Computed values

* InAl3As4 (space group P-43m, cubic), Ru incorporated on the In sublattice, chemically ordered alloy: r²SCAN with HSE06 band edges highest stable charge 1 e
* Aurivillius-phase SrBi2Ta2O9 (space group Cmc21, orthorhombic), C incorporated on the Sr sublattice: DD-RSH-CAM (remark: a further charge may be stable) highest stable charge 2 e, lowest stable charge 0.00 e
* PbZrO3 (space group Pbam), Ru on Zr's site: DFT-HSE06 (remark: a charge may not be stable; a further charge may be stable) highest stable charge 3 e